Calculated properties

We ran ωB97X-D3(BJ) on gaseous triaz⁻ (singlet, anion of: the neutral radical of the 1,3-diisopropyltriazenido ligand) and found that its bond length r$_{max}$(N–N) is 1.297 angstrom.

When gaseous Htriaz (name: 1,3-diisopropyltriazene) is calculated with ωB97X-D3(BJ), the bond length r$_{max}$(N–N) is 1.342 angstrom and the N–H bond length is 1.008 angstrom.